Computed values

- N on O's site with added H near the interface of amorphous Al2O3 on amorphous InGa3Zn2O8, 0.2 Å into the amorphous InGa3Zn2O8 from interface 1: HISS (remark: one site in one model; shallow levels aren't counted; the passivant doesn't stay bonded at the defect; includes a wider rearrangement of the stack; a more oxidized form may be more stable; its depth differs with its charge) stable charge state q at EF = EV (amorphous InGa3Zn2O8) 6 e, equilibrium defect charge in the n-type limit, EF = EC of amorphous InGa3Zn2O8 0.00 e